Calculated properties

Sr3RhTi2O9 (strontium rhodium titanium oxide) in P-3m1, no. 164, (0001) face, terminated by half a plane of Rh, with SrO3 beneath
functional: r2SCAN
surface energy: 1.77 J m-2

In4Sn3O12 (indium tin oxide) in P1, no. 1, antisite In on the Sn sublattice (InSn), site 1a: 0.26 0.08 0.54
functional: HSE06
trap level E_t − E_v (-/+): 0.82 eV
trap depth E_c − E_t (-/+): 1.92 eV

monoclinic ZrO2 in P21/c, vacancy of O next to a vacancy of O
functional: HSE06
trap level E_t − E_v (3+/4+): 3.32 eV
trap depth E_c − E_t (3+/4+): 1.88 eV
trap level E_t − E_v (2+/3+): 3.53 eV
trap depth E_c − E_t (2+/3+): 1.67 eV
trap level E_t − E_v (+/2+): 3.75 eV
trap depth E_c − E_t (+/2+): 1.46 eV

AgVP2Se6 in P1, no. 1, (001) face, Se-terminated, with 2 Se beneath, from the bulk band edges
functional: HSE06
CBM depth below vacuum: 4.45 eV

YMgAg intermetallic in P-62m, no. 189, (11-21) face, terminated by half a plane of MgAg, with Y beneath and, on the other side, terminated by half a plane of MgAg, with 2 Ag beneath
functional: r2SCAN
average surface energy of the two slab faces: 1.09 J m-2
half the trace of the mean surface stress tensor (tensile positive): 0.3 N/m

Sc6Se2S3 in C2/m, no. 12, (10-1) face, Sc6Se2S3-terminated, with Sc6Se2S3 beneath
functional: r2SCAN
surface energy: 0.63 J m-2

SrAl2Sb2O7 in R32, no. 155, H at an interstitial site (H(i))
functional: r2SCAN with HSE06 band edges
remark: further charges may be stable
ZPL energy for hole capture by the -1 charge state: 3.09 eV
structural relaxation energy after a defect of charge -1 captures a hole: 1.50 eV
emission peak energy for radiative hole capture in charge state -1: 1.60 eV
FWHM at room temperature of the luminescence from hole capture by a centre of charge -1: 0.69 eV

Na8GeAs4 in Fd-3m, no. 227, missing Ge atom (VGe)
functional: r2SCAN with HSE06 band edges
remark: further charges may be stable
ZPL energy for hole capture by the +1 charge state: 0.39 eV
structural relaxation energy after a defect of charge +1 captures a hole: 0.21 eV
average phonon energy for hole capture in charge state +1: 20 meV
lower limit of the Huang-Rhys parameter for hole capture at q = +1: 10.4
classical barrier for nonradiative hole capture in charge state +1: 0.04 eV

BiCuS2 in Pnma, (100) surface, ending in S over S and Bi2Cu2, from the bulk band edges
functional: r2SCAN+rVV10
IP: 4.18 eV

half-Heusler HfCoSb in F-43m, no. 216, small electron polaron
functional: r2SCAN
remark: no self-trapped carrier was found
trapping energy: 0.00 eV

sodium cyanide phase III, (111) face, C-terminated, with Na beneath
functional: r2SCAN
filled surface-state level above E_v: 0.13 eV
directionally averaged tensile surface stress: 0.1 N/m

sillenite-type bismuth silicon oxide, missing Bi atom (VBi)
functional: HSE06
trap level E_t − E_v (+/2+): 0.57 eV
trap depth E_c − E_t (+/2+): 3.04 eV
trap level E_t − E_v (3-/+): 1.26 eV
trap depth E_c − E_t (3-/+): 2.35 eV